Computed values

Within HISS, a Ge dangling bond (backed by two Si and one Ge) with added H near the interface of SiO2 on relaxed Si0.25Ge0.75(001) (0.9 Å into the Si0.25Ge0.75 from interface 1) (remark: one site in one model; shallow levels aren't counted; a lower structure may be missing) is found to have a stable charge state across the Si0.25Ge0.75 band gap of 0.00 e.